First-principles data

GdPdP [P6₃/mmc] | r2SCAN meta-GGA | real part ε1 of the complex permittivity for 633 nm light 5.2 | optical dielectric constant (imaginary part, 633 nm) 20